Compound, Case, Method, Result
sapphire (Al2O3), "carbon-carbon pair (C_Al–C_Al), charge +2, atom: Al with 6 O at 1.79 to 2.26 Å, 3.1 Å from the defect", r2SCAN, ground-state Bader charge of Al 2.50 e; change in Al Bader charge relative to the perfect crystal -0.01 e
wurtzite AlN, "hydrogen-hydrogen pair (H_i–H_i), defect charge of 0", r2SCAN, mean Bader charge per atom for 3 Al atoms lying 1.9 Å from the defect center 2.40 e; mean Bader charge per atom for 6 N atoms lying 2.2 Å from the defect center -2.37 e; mean Bader charge per atom for 3 Al atoms lying 2.6 Å from the defect center 2.39 e; mean Bader charge per atom for 2 Al atoms lying 3.7 Å from the defect center 2.40 e